First-principles data

formula; space group; system; functional; E_form [eV atom⁻¹]; measured
Co2P; Fm-3m, No. 225; -; DFT-PBE; -0.58; Co2P (Pnma): formation enthalpy -44.8 kcal/mol (298 K)
Na3Au2O4F; C2/m, No. 12; -; DFT-r2SCAN; -1.29; -
SiSBr2; P21/c, No. 14; -; r²SCAN+D4; -0.84; -
LaPt; P63/mmc, No. 194; -; DFT-r2SCAN; -1.22; LaPt (Cmcm): formation enthalpy -199 kJ/mol, or -1.03 eV/atom (298 K, high temperature calorimetry)
Fe2TiO5; Cc, No. 9; -; r²SCAN+rVV10; -2.32; Fe2TiO5 (pseudobrookite, Cmcm): formation enthalpy -1753.5 kJ/mol (298 K)
Rb2MgTe4; I-42d, No. 122; -; r²SCAN+rVV10; -0.86; -
Tl2WSe4; Pnma, No. 62; -; r²SCAN+rVV10; -0.43; -
Ni6B; Ccce, No. 68; -; DFT-r2SCAN; -0.04; -
RbClF4; P4/mmm, No. 123; -; r²SCAN+rVV10; -1.56; -
Ca2CrCl6; C2, No. 5; -; r²SCAN+U; -2.24; -
CsLiZnO2; I-4m2, No. 119; -; DFT-HSE06; -1.53; -
RhSiI; P4/nmm; -; optB86b-vdW; -0.39; -
Sr5Sb3H; P63/mcm, No. 193; -; DFT-PBE; -0.99; -
RuRhIn2; Fm-3m; no spin; DFT-r2SCAN; -0.29; -
Li3MnAgBi2; I212121; -; r²SCAN+rVV10; -0.32; -
LaSbTeO6; P6322; -; DFT-r2SCAN; -1.94; -